Formula & Space group & Theory & Result \\
\hline
La$_{2}$W$_{2}$Si$_{2}$C & #12 & r²SCAN & ħω_p (intraband, unscreened) 2.34 eV; minimum unscreened ħω_p over polarizations 2.16 eV; position of the lowest plasmon resonance 15.47 eV; solar-weighted absorptance of an optically thick sample 50 %; visible light transmittance of a 10 nm film 26 %; hyperbolic bandwidth 0.00 eV \\
ThFe4Al8 & I4/mmm & r²SCAN & ħω_p (intraband, unscreened) 2.61 eV; minimum unscreened ħω_p over polarizations 2.38 eV; position of the lowest plasmon resonance 16.86 eV; solar-weighted absorptance of an optically thick sample 42 %; visible light transmittance of a 10 nm film 19 %; hyperbolic bandwidth 0.00 eV \\
HfTiMoCu & F-43m & r²SCAN & ħω_p (intraband, unscreened) 4.50 eV; position of the lowest plasmon resonance 14.79 eV; LSPR quality factor −ε′/ε″ (λ = 633 nm) 0.14; solar-weighted absorptance of an optically thick sample 38 %; visible light transmittance of a 10 nm film 21 %; average interband contribution to Im(ε) in the 800–2500 nm range 52 \\
YNb2Ga2 & I4/mmm & r²SCAN & ħω_p (intraband, unscreened) 5.05 eV; minimum unscreened ħω_p over polarizations 4.28 eV; position of the lowest plasmon resonance 15.97 eV; solar-weighted absorptance of an optically thick sample 45 %; visible light transmittance of a 10 nm film 23 %; hyperbolic bandwidth 0.00 eV \\